Simulation summary

Q: What does LAK give for a substitutional aluminum defect (Al_Hf) in a junction of orthorhombic Hf₀.₅Zr₀.₅O₂ between two W(001) slabs (interface 1, orthorhombic Hf₀.₅Zr₀.₅O₂ side, 3.1 Å from the electrode's outermost atomic plane, site with 6 bonds to O, sheet density 7.5×10¹³ cm⁻²) (remark: one site in one model; another form of the defect shifts it differently; only its sign was checked against measurements)?
A: The shift of the electron barrier (positive if the effective work function rises) is -0.04 eV.

Task: estimate the PBEsol result for interstitial N in a stack of monoclinic HfO2(010) between W(110) electrodes with 5.6 more O per nm² (1.7 Å from the electrode's outer plane at interface 1, 9.4×10¹³ per cm²) (remark: one site in one model; the defect moves or rebonds away from this site; only its sign was checked against measurements).
Answer: shift of the electron barrier (positive if the effective work function rises) 0.08 eV

Task: estimate the LAK result for Al on N's site in a stack of monoclinic HfO2(010) between TiN(001) electrodes (2.4 Å from the electrode's outer plane at interface 1, at a site bonded to 5 Ti, 9.4×10¹³ per cm²) (remark: one site in one model; the defect moves or rebonds away from this site; only its sign was checked against measurements).
Answer: shift of the electron barrier (positive if the effective work function rises) 0.18 eV

Task: estimate the HSE06 result for interstitial Cl in a metal/insulator/metal stack of amorphous Al₂O₃ between Mo(110) electrodes, with 6.2 more O per nm² (separation of 2.2 Å from the electrode's top atomic plane facing interface 1, areal concentration 8.9×10¹³ cm⁻²) (remark: one site in one model; includes another atom's leaving its site; another form of the defect shifts it differently; only its sign was checked against measurements).
Answer: shift of the electron barrier (positive if the effective work function rises) 0.38 eV

Task: estimate the LAK result for interstitial H in a stack of amorphous SiO₂ between TaN(001) electrodes with 4.0 extra O per nm² (separation of 1.6 Å from the electrode's top atomic plane facing interface 1, areal concentration 8.0×10¹³ cm⁻²) (remark: one site in one model; only its sign was checked against measurements).
Answer: shift of the electron barrier (positive if the effective work function rises) 0.24 eV

Q: What does HSE06 give for the O_N substitution in the TaN(001)/amorphous HfO₂/TaN(001) sandwich containing 4.8 extra O per nm² (0.9 Å from the outermost atomic plane of the electrode at interface 1, coordinated by 1 Hf and 5 Ta, 8.0×10¹³ cm⁻²) (remark: one site in one model; only its sign was checked against measurements)?
A: The shift of the electron barrier (positive if the effective work function rises) is -0.02 eV.

Task: estimate the PBEsol result for interstitial F in a metal/insulator/metal stack of amorphous SiO₂ between Mo(110) electrodes, with 1.8 more O per nm² (in the electrode, 2.8 Å from interface 1, 8.9×10¹³ cm⁻²) (remark: one site in one model; includes a wider rearrangement of the stack; only its sign was checked against measurements).
Answer: shift of the electron barrier (positive if the effective work function rises) -0.07 eV

Task: estimate the r2SCAN result for oxygen interstitial in an amorphous HfO₂ capacitor stack with Ru(0001) electrodes (in the electrode, 3.5 Å from interface 1, 10.5×10¹³ cm⁻²) (remark: one site in one model; only its sign was checked against measurements).
Answer: shift of the electron barrier (positive if the effective work function rises) 0.03 eV

Q: What does r2SCAN give for O on N's site in a stack of amorphous Ta₂O₅ between TiN(001) electrodes (N = 8.6×10¹³ cm⁻², inside the electrode at 4.2 Å from interface 1, first shell of 6 Ti) (remark: one site in one model; the oxide holds a little charge at the Fermi level; only its sign was checked against measurements)?
A: The shift of the electron barrier (positive if the effective work function rises) is 0.02 eV.

Task: estimate the PBEsol result for a Ti vacancy in a stack of monoclinic ZrO2(010) between TiN(001) electrodes with 5.5 more O per nm² (outermost electrode layer at interface 1, site coordinated by 5 N + 1 O, 9.2×10¹³ cm⁻²) (remark: one site in one model; only its sign was checked against measurements).
Answer: shift of the electron barrier (positive if the effective work function rises) 0.00 eV

Task: estimate the PBEsol result for the Ti_Si substitution in the Ru(0001)/amorphous SiO₂/Ru(0001) sandwich containing 1.1 extra O per nm² (at interface 1, 2.6 Å from the electrode's outer plane, bonded to 4 O, 10.5×10¹³ per cm²) (remark: one site in one model; another form of the defect shifts it differently; only its sign was checked against measurements).
Answer: shift of the electron barrier (positive if the effective work function rises) 0.23 eV

Q: What does LAK give for an N vacancy in a TiN(001)/amorphous SiO₂/TiN(001) stack with 1.7 more O per nm² (N = 8.6×10¹³ cm⁻², inside the electrode at 4.2 Å from interface 1, first shell of 6 Ti) (remark: one site in one model; only its sign was checked against measurements)?
A: The shift of the electron barrier (positive if the effective work function rises) is 0.00 eV.

Task: estimate the LAK result for La on Hf's site in a stack of amorphous HfO₂ between Ti₃AlC(001) electrodes (2.7 Å from the outermost atomic plane of the electrode at interface 1, coordinated by 1 Al and 5 O, 7.2×10¹³ cm⁻²) (remark: one site in one model; only its sign was checked against measurements).
Answer: shift of the electron barrier (positive if the effective work function rises) 0.11 eV

Task: estimate the r2SCAN result for an O vacancy in an m-HfO₂(010) stack contacted on both sides by Pt(111) electrodes (2.1 Å from the outermost atomic plane of the electrode at interface 1, coordinated by 2 Hf and 1 Pt, 9.4×10¹³ cm⁻²) (remark: one site in one model; only its sign was checked against measurements).
Answer: shift of the electron barrier (positive if the effective work function rises) -0.23 eV

Q: What does r2SCAN give for O vacancy (V_O) in an MIM stack of amorphous Al₂O₃ with Ru(0001) electrodes (site in the amorphous Al₂O₃ film with 3 Al bonds, 3.6 Å from the electrode's outermost plane at interface 2, 10.5×10¹³ cm⁻²) (remark: one site in one model; only its sign was checked against measurements)?
A: The shift of the electron barrier (positive if the effective work function rises) is 0.05 eV.

Task: estimate the LAK result for a vacancy on an N site in a stack of amorphous Al₂O₃ with TiN(001) electrodes on both sides (N = 8.6×10¹³ cm⁻², inside the electrode at 4.2 Å from interface 1, first shell of 6 Ti) (remark: one site in one model; only its sign was checked against measurements).
Answer: shift of the electron barrier (positive if the effective work function rises) 0.02 eV